{"compound": "PdPtSi", "space_group": "C2/m", "method": "SevenNet-l3i5 (machine-learned potential)", "remark": "doubtful; without LO-TO splitting", "ω_max(Γ) [cm^-1]": 323}
{"compound": "GaBP2", "space_group": "P3m1", "method": "DFT-PBEsol", "remark": "without LO-TO splitting", "ω_max(Γ) [cm^-1]": 707}